We ran r²SCAN+rVV10 with HSE06 band edges on a ZrSiSe(001) contact to KMgH3(100) (remark: this method failed a lab check: a barrier's change between two metals on one substrate) and found that its electron barrier is 3.02 eV and its hole barrier is 0.60 eV. When MgSe2(110) with a Zr5Te4(100) overlayer is calculated with r²SCAN+rVV10, the shortest distance across is 2.49 Å and the interface dipole is -1.42 eV. When In0.4375Ga0.5625P/GaAs0.125P0.875 on AlAs0.0625P0.9375(110) is calculated with HSE06 with spin–orbit coupling, the electron barrier from the first layer into the second is 0.377 eV, the hole barrier from the first layer into the second is 0.131 eV, the theoretical first layer's gap is 1.636 eV and the theoretical second layer's gap is 2.144 eV. We ran a dielectric-dependent hybrid with spin–orbit coupling on a PbTiO3/KNb0.75Ta0.25O3 heterostructure, coherently strained to (001)-oriented PrScO3 and found that its hole barrier from the first layer into the second is 0.965 eV, its theoretical first layer's gap is 2.304 eV and its theoretical second layer's gap is 2.945 eV. When Pnnm FeAs2(101) on I4/mmm Rb2HgO2(001) is calculated with r²SCAN+rVV10, the work of separation is 0.37 J/m², the shortest distance across is 3.49 Å and the interface dipole is 2.03 eV. We ran HSE06 with spin–orbit coupling on a MgTe0.1875Se0.8125/AlSb0.3125As0.6875 heterostructure, coherently strained to (110)-oriented InP (remark: this method failed a lab check: barrier for electrons) and found that its electron barrier from the first layer into the second is 0.002 eV. We ran r²SCAN+rVV10 on YF3(111) (β-YF3 structure) with a Zn(0001) overlayer and found that its spacing is 2.31 Å. We ran r²SCAN+rVV10 with HSE06 band edges on a NbB2(10-11) contact to RbH(100) (remark: this method failed a lab check: a barrier's change between two metals on one substrate) and found that its electron barrier is 0.52 eV and its hole barrier is 3.39 eV. When a Nb3Sn(110) contact to Ca2Ga2O5(010) is calculated with r²SCAN+rVV10 with HSE06 band edges (remark: this method failed a lab check: a barrier's change between two metals on one substrate), the electron barrier is 1.10 eV and the hole barrier is 2.91 eV. When LaH2 on 3C-SiC(001) is calculated with r2SCAN, the interface energy is 1.87 J/m². We ran r²SCAN+rVV10 on CuGaS2(101) with a ZrIr3(110) overlayer and found that its shortest distance across is 2.31 Å and its interface dipole is -0.56 eV. We ran r2SCAN on a Tm0.7La0.3O1.5 gate dielectric on GaN (remark: a learned potential made the glass) and found that its insulator density is 7.767 g/cm³ and its insulator's optical permittivity is 3.812. We ran r²SCAN+rVV10 on Cu2ZnGeS4(001) with an AlP(100) overlayer and found that its work of separation is 2.01 J/m², its shortest distance across is 2.23 Å and its interface dipole is 1.17 eV. When cubic CdSe(110) covered by InAs(110) is calculated with r²SCAN+rVV10 with HSE06 band edges (remark: this method missed its lab check), the conduction offset (film less substrate) is -0.29 eV. When Ba2ZnO3(001) with an IrO2(101) overlayer is calculated with r²SCAN+rVV10 (remark: this method failed a lab check: work of separation), the work of separation is 1.41 J/m². When crystalline AgMo on amorphous HfO2 with 4.5 O/nm² between them is calculated with r2SCAN (remark: a learned potential made the glass), the work function of the parted electrode is 4.889 eV and the unrelaxed work of separation is 2.031 J/m². We ran r²SCAN with HSE06 band edges on crystalline HfZr on amorphous Al2O3 with 2 O/nm² between them (remark: a learned potential made the glass; doubtful) and found that its hole barrier is 4.562 eV. We ran r²SCAN+rVV10 on AgI(110) with a TiSi2(111) [Fddd] overlayer (remark: this method failed a lab check: work of separation) and found that its work of separation is 0.63 J/m². When an AlSb/Cd0.6875Mg0.3125Se0.875Te0.125 heterostructure, coherently strained to (110)-oriented GaSb is calculated with HSE06 with spin–orbit coupling (remark: this method failed a lab check: barrier for electrons), the electron barrier from the first layer into the second is -0.999 eV. When Ta(110) on LaAlO3(10−10) (rhombohedral perovskite structure) is calculated with r²SCAN+rVV10 (remark: the interface didn't stay intact), the spacing is 1.26 Å. When the SiGe(100)–LaSn3 interface is calculated with r²SCAN with HSE06 band edges (remark: this method failed its lab check), the electron barrier is 0.39 eV and the hole barrier is 0.65 eV. When ScNbO4(11-1) with a monoclinic ZrO2(11-1) overlayer is calculated with r²SCAN+rVV10, the work of separation is 2.06 J/m², the shortest distance across is 1.88 Å and the interface dipole is -0.23 eV. When amorphous HfTiO4 on Ge is calculated with dielectric-dependent PBE0 (remark: a learned potential made the glass; this method failed its lab check), the theoretical insulator gap is 5.127 eV. When AgInTe2(001) with a Sc2C(01-11) overlayer is calculated with r²SCAN+rVV10 (remark: this method failed a lab check: work of separation), the work of separation is 1.77 J/m². We ran r²SCAN+rVV10 with HSE06 band edges on CdZnTe2(001) [zincblende (100)] covered by PtS(110) and found that its valence offset (film less substrate) is -0.09 eV and its conduction offset (film less substrate) is -0.06 eV. When an YPt3(100) contact to Cu2ZnGeSe4(001) is calculated with r²SCAN+rVV10 with HSE06 band edges (remark: this method failed a lab check: a barrier's change between two metals on one substrate), the electron barrier is 0.33 eV and the hole barrier is 0.47 eV. When the c-BN(110)–Ni2B interface is calculated with r2SCAN, the interface energy is 4.01 J/m². When Si2N2O(010) (sinoite structure) with a Ru(0001) overlayer is calculated with r²SCAN+rVV10 (remark: this method failed its lab check), the work of separation is 2.61 J/m², the work of adhesion (at most twice the metal's surface energy) is 2.61 J/m² and the contact angle is 101 degrees. When a Hf0.1Si0.9O2 gate dielectric on 1L-MoTe2 is calculated with dielectric-dependent PBE0 (remark: a learned potential made the glass; this method failed its lab check), the theoretical insulator gap is 9.132 eV. When the Si(111)–WSi2 interface, with interfacial Cl is calculated with r²SCAN with HSE06 band edges (remark: this method failed its lab check), the electron barrier is 0.37 eV and the hole barrier is 0.75 eV. When an Y2C(0001) contact to MgNb2O6(100) is calculated with r²SCAN+rVV10 with HSE06 band edges (remark: this method failed a lab check: a barrier's change between two metals on one substrate), the electron barrier is 0.80 eV and the hole barrier is 4.38 eV. We ran r²SCAN+rVV10 on MgAg(110) with a TaO2(100) overlayer and found that its work of separation is 1.12 J/m², its shortest distance across is 1.92 Å and its contact potential is 0.49 eV.